Calculated properties

According to HSE06, Ca2RhNbO6 (P21/c) has a theoretical band gap of 2.69 eV. According to r2SCAN, MgAu2F8 (P21/c) has an avg. Bader vol. (Mg) of 4.6 Å^3, an avg. Bader vol. (Au) of 17.4 Å^3 and an avg. Bader vol. (F) of 14.2 Å^3. At the r2SCAN+rVV10 level, Ca8AuBi5 intermetallic (I-4, tetragonal) shows a single-crystal elastic constant C16 of 0.3 GPa. According to r2SCAN+rVV10, La2SnSe (lanthanum tin selenide) (Cmcm, orthorhombic) has a 5d orbital population per La atom (occupied states) of 2.2, an occupied La 5d band center relative to the Fermi level of -2.46 eV, a 4f orbital population per La atom (occupied states) of 0.1, an occupied La 4f band center relative to the Fermi level of -2.09 eV, a 5s orbital population per Sn atom (occupied states) of 1.3 and an occupied Sn 5s band center relative to the Fermi level of -7.35 eV. According to r2SCAN, ScPd3In2 intermetallic (P-3m1, trigonal) (remark: metallic, and in good metals electrons carry most of the heat) has a B/G of 3.59, a v_l of 4.39 km s⁻¹, a transverse acoustic velocity of 1.98 km s⁻¹, a Debye sound velocity v_D of 2.23 km s⁻¹, a Θ_D of 256 K and a minimum phonon thermal conductivity of 0.69 W m⁻¹ K⁻¹. According to r2SCAN+rVV10 shifted to the HSE06 gap, C32H36AsClNO4Rh (P1) has an E_onset (direct absorption, α = 1/μm) of 4.05 eV, a theoretical absorption onset relative to the band gap of 0.00 eV, an E_onset (direct absorption, α = 10/μm) of 4.94 eV, a direct absorption coefficient at 589 nm of 0.00 per μm and an ideal solar cell efficiency for a 0.5 μm thick absorber with direct absorption only of 0.0 %. According to r2SCAN, La2Pd4GeSb3 (P-4m2, tetragonal) has a C_abs/V of a small sphere in water (400–700 nm) of 19 μm²/μm³ and a C_abs/V of a small sphere in water (700–1350 nm) of 8.1 μm²/μm³. According to r2SCAN, Sc3As2 (scandium arsenide) (Pnma, orthorhombic) has a K_0 of 91 GPa. At the r2SCAN+U level, TlSr2MnO5 (P4/mmm) shows a separation of the two highest valence bands in the VBM spin channel of 0.43 eV. According to r2SCAN, Y2BiIrO8 (yttrium bismuth iridium oxide) (Cmmm, orthorhombic) has an avg. Bader vol. (Y) of 12.3 Å^3, an avg. Bader vol. (Bi) of 14.2 Å^3, an avg. Bader vol. (Ir) of 11.5 Å^3 and an avg. Bader vol. (O) of 14.2 Å^3. At the r2SCAN level, Ca3Cu4Sn4 intermetallic (Immm, orthorhombic) shows a C_abs/V of a small sphere in water (400–700 nm) of 15 μm²/μm³ and a C_abs/V of a small sphere in water (700–1350 nm) of 9.2 μm²/μm³. According to r2SCAN+rVV10, C12H18N4O2 (C2/c, monoclinic) has an avg. Bader vol. (C) of 8.5 Å^3, an avg. Bader vol. (H) of 5.6 Å^3, an avg. Bader vol. (O) of 16.3 Å^3 and an avg. Bader vol. (N) of 13.1 Å^3.